Computed values

crystal; symmetry; method; bulk modulus B [GPa]
Sc5Ta; Amm2, orthorhombic; DFT (r2SCAN); 71
Fe3NiIr2; Cmmm, orthorhombic; DFT (r2SCAN); 227